First-principles data

ωB97M-V/C-PCM//B3LYP-D4 predicts that the oxidative attack of aqueous HO₂⁻ on the Si–Ge bond of the SiF₃–Ge(GeH₃)₃ cluster model of SiGe (reactants plus 3 explicit H2O, etchant conc. 1 M, multistep oxidative route) (remark: this method missed its lab check) has a reactant-complex free energy at 25 °C, referenced to the free reactants of 23.2 kJ/mol, a Gibbs free energy of the intermediate (adduct) relative to the separated reactants at 25 °C of -63.5 kJ/mol, a Gibbs free energy of TS2 (Ge–O bond formation, Si–Ge and O–O bond cleavage, H transfer) relative to the separated reactants at 25 °C of -29.3 kJ/mol and a Gibbs free energy change from the separated reactants to the product complex at 25 °C of -519.5 kJ/mol.

ωB97M-V/C-PCM//B3LYP-D4 predicts that the aqueous cleavage of the Si-O bond of Si(OH)3-OH by OH⁻ (2 further explicit waters, etchant at 1 mol/L, associative path) (remark: this method missed its lab check) has a reactant-complex free energy at 25 °C, referenced to the free reactants of -24.5 kJ/mol, a ΔG_TS1 relative to the sum of the isolated reactants (Si–O bond making, T = 25 °C) of 18.3 kJ/mol, a Gibbs free energy of the intermediate (adduct) relative to the separated reactants at 25 °C of -4.0 kJ/mol, a ΔG(isolated reactants → transition state 2) for cleavage of the Si–O bond at 25 °C of 19.5 kJ/mol and a Gibbs free energy change from the separated reactants to the product complex at 25 °C of -28.0 kJ/mol.

ωB97M-V/SMD//B3LYP-D4 predicts that H₃O⁺-mediated acid hydrolysis of Si(OH)₃-F at the silicon–fluorine bond in aqueous media (6 additional explicit H₂O, etchant at 1 mol L⁻¹, associative reaction path) (remark: this method missed its lab check; probably too high, as the hydronium must stay beside the bond) has a reactant-complex free energy at 25 °C, referenced to the free reactants of 19.3 kJ/mol, a ΔG_TS1 relative to the sum of the isolated reactants (Si–O bond making, T = 25 °C) of 46.9 kJ/mol, a relative free energy ΔG of the adduct IM1 at 25 °C (separated reactants taken as zero) of 36.4 kJ/mol, a free energy of intermediate 2 (an adduct) with respect to the isolated reactants at 25 °C of 55.2 kJ/mol, a G_rel of TS3 (breaking Si···F bond, 2 H transfers, zero at separated reactants, 25 °C) of 77.0 kJ/mol and a Gibbs free energy change from the separated reactants to the product complex at 25 °C of 50.1 kJ/mol.

r2SCAN-D4/SMD//B3LYP-D4 gives the breaking of the Ta-O bond in a cluster model of Ta₂O₅, TaO(OH)₂-OTaO(OH)₂, on reaction with F⁻ in the aqueous phase (no extra explicit H2O, [etchant] = 1 M, pathway where the new group coordinates to the metal first) (remark: this method missed its lab check; includes the metal's uptake of water; the metal may hold too few waters; with so few waters the separated reactants lie too high, so the etchant seems too reactive; forms with a further bridge, which can be much lower, were left out) a reactant-complex free energy at 25 °C, referenced to the free reactants of -67.2 kJ/mol, a ΔG_TS1 relative to the sum of the isolated reactants (Ta–F bond making, T = 25 °C) of -55.5 kJ/mol, a Gibbs free energy of the intermediate (bond intact, new non-water ligand on the metal) relative to the separated reactants at 25 °C of -128.6 kJ/mol, a ΔG(isolated reactants → transition state 2) for cleavage of the Ta–O bond at 25 °C of -54.1 kJ/mol and a Gibbs free energy change from the separated reactants to the product complex at 25 °C of -58.5 kJ/mol.

r2SCAN-D4/SMD//B3LYP-D4 predicts that the aqueous oxidation of the Ge-Ge bond of GeH2(OH)-GeH3 (a cluster model of germanium) by H2O2 with F⁻ (3 further explicit waters, etchant at 1 mol/L, its parts already together, one-step oxidation) (remark: this method missed its lab check) has a reactant-complex free energy at 25 °C, referenced to the free reactants of 6.0 kJ/mol, a ΔG‡ relative to separated reactants for 2 Ge-O bonds forming, Ge-Ge bond breaking, O-O bond breaking and H transfer, 25 °C of 88.1 kJ/mol and a Gibbs free energy change from the separated reactants to the product complex at 25 °C of -350.8 kJ/mol.

ωB97M-V/SMD//B3LYP-D4 gives the cleavage by aqueous H₃PO₄ of the Mo–N bond in a MoO₂(OH)-NHMoO₂OH cluster modeling the oxidized surface of molybdenum nitride (microsolvated by 3 extra waters, 1 mol/L etchant, metal binds the entering ligand first) (remark: this method missed its lab check; includes the metal's uptake of water; the metal may hold too few waters; forms with a further bridge, which can be much lower, were left out) a reactant-complex free energy at 25 °C, referenced to the free reactants of -8.6 kJ/mol, a ΔG_TS1 relative to the sum of the isolated reactants (Mo–O bond making, T = 25 °C) of 1.4 kJ/mol, a ΔG of the first intermediate (bond unbroken, new non-aqua ligand on the metal) vs. separated reactants at 25 °C of -10.6 kJ/mol, a second-intermediate free energy referenced to the free reactants (bond not yet broken, entering group other than water bonded to the metal, 25 °C) of -41.6 kJ/mol and a Gibbs free energy change from the separated reactants to the product complex at 25 °C of -73.6 kJ/mol.

ωB97M-V/C-PCM//B3LYP-D4 gives hydrolytic Ti–N bond cleavage with H₃O⁺ in acidic aqueous solution (oxidised titanium nitride surface modelled as a Ti(OH)₃-NHTi(OH)₃ cluster) (3 additional explicit water molecules, 1 M etchant, hydrolysis) (remark: this method missed its lab check; includes the metal's uptake of water; the metal may hold too few waters; forms with a further bridge, which can be much lower, were left out) a reactant-complex free energy at 25 °C, referenced to the free reactants of -59.5 kJ/mol and a Gibbs free energy change from the separated reactants to the product complex at 25 °C of -129.3 kJ/mol.

PBE0-D3(BJ)/SMD//B3LYP-D4 gives the wet-etch step in which aqueous OH⁻ breaks the Ge-Si bond of the SiGe cluster model Ge(SiH₃)(OH)₂-SiH₃ (no additional explicit H2O molecules, 1 mol/L etchant, associative route) (remark: this method missed its lab check; with so few waters the separated reactants lie too high, so the etchant seems too reactive) a reactant-complex free energy at 25 °C, referenced to the free reactants of -32.3 kJ/mol, a G(TS1) − G(separated reactants) for Ge–O bond formation with H transfer at 25 °C of 3.3 kJ/mol, a relative free energy ΔG of the adduct IM1 at 25 °C (separated reactants taken as zero) of -17.3 kJ/mol, a ΔG(isolated reactants → transition state 2) for cleavage of the Ge–Si bond at 25 °C of 13.2 kJ/mol, a Gibbs free energy change at 25 °C from the separated reactants to the second intermediate, with the bond broken and a new group bonded to the central atom of 9.9 kJ/mol and a G_rel of the 3rd TS (H transfer, T = 25 °C, zero at separated reactants) of 21.2 kJ/mol.

r2SCAN-D4/SMD//B3LYP-D4 predicts that the wet-etch step in which aqueous OH⁻ breaks the Si-O bond of the SiO₂ cluster model Si(OSiH₃)F₂-OSiH₃ (6 additional explicit H₂O, etchant at 1 mol L⁻¹, associative reaction path) (remark: this method missed its lab check) has a reactant-complex free energy at 25 °C, referenced to the free reactants of 29.5 kJ/mol, a G(TS1) − G(separated reactants) for Si–O bond formation with H transfer at 25 °C of 37.7 kJ/mol, a relative free energy ΔG of the adduct IM1 at 25 °C (separated reactants taken as zero) of -49.0 kJ/mol, a Gibbs energy at 25 °C of the second transition state, where the silicon–oxygen bond forms, referenced to infinitely separated reactants of -7.3 kJ/mol, a free energy of intermediate 2 (an adduct) with respect to the isolated reactants at 25 °C of -14.5 kJ/mol and a Gibbs free energy of TS3 (2 H transfers) relative to the separated reactants at 25 °C of 4.7 kJ/mol.

LC-ωPBE-D3(BJ)/SMD//B3LYP-D4 predicts that the aqueous cleavage of the Si-H bond of SiH(GeH3)2-H (a cluster model of SiGe) by HF2⁻ with NH4⁺ (3 further explicit waters, etchant at 1 mol/L, its parts already together, associative path) (remark: this method missed its lab check) has a reactant-complex free energy at 25 °C, referenced to the free reactants of 22.6 kJ/mol, a Gibbs free energy of the first transition state (Si-F bond formation and 2 H transfers) relative to the separated reactants at 25 °C of 76.2 kJ/mol, a Gibbs free energy of the intermediate (adduct) relative to the separated reactants at 25 °C of 68.9 kJ/mol, a free energy of the Si–H cleavage/H-transfer transition state TS2 at 25 °C relative to the reactants at infinite separation of 85.5 kJ/mol and a Gibbs free energy change from the separated reactants to the product complex at 25 °C of -35.8 kJ/mol.

PBE0-D3(BJ)/SMD//B3LYP-D4 gives the breaking of the Mo-O bond in a cluster model of MoO₃, MoO₂(OH)-OMoO₂OH, on reaction with F⁻ in the aqueous phase (microsolvated by 4 extra waters, 1 mol/L etchant, metal binds the entering ligand first) (remark: this method missed its lab check; includes the metal's uptake of water; the metal may hold too few waters; forms with a further bridge, which can be much lower, were left out) a reactant-complex free energy at 25 °C, referenced to the free reactants of -29.6 kJ/mol, a G(TS1) − G(separated reactants) for Mo–F bond formation with H transfer at 25 °C of -32.8 kJ/mol, a Gibbs free energy of the intermediate (bond intact, new non-water ligand on the metal) relative to the separated reactants at 25 °C of -48.9 kJ/mol, a G_rel of transition state 2 (H transfer and Mo–O bond rupture, 25 °C, zero at the isolated reactants) of -21.1 kJ/mol and a Gibbs free energy change from the separated reactants to the product complex at 25 °C of -28.8 kJ/mol.

LC-ωPBE-D3(BJ)/SMD//B3LYP-D4 predicts that the aqueous oxidation of the Si-Si bond of Si(SiH3)(OH)2-SiH3 (a cluster model of silicon) by HO2⁻ (4 further explicit waters, etchant at 1 mol/L, multistep oxidation) (remark: this method missed its lab check) has a reactant-complex free energy at 25 °C, referenced to the free reactants of -16.9 kJ/mol, a ΔG_TS1 relative to the sum of the isolated reactants (Si–O bond making, T = 25 °C) of 20.6 kJ/mol, a Gibbs free energy of the intermediate (adduct) relative to the separated reactants at 25 °C of 16.6 kJ/mol, a G_rel of TS2 (Si–O formation + Si–Si scission + O–O scission + H transfer, 25 °C, zero at isolated reactants) of 38.4 kJ/mol and a Gibbs free energy change from the separated reactants to the product complex at 25 °C of -553.6 kJ/mol.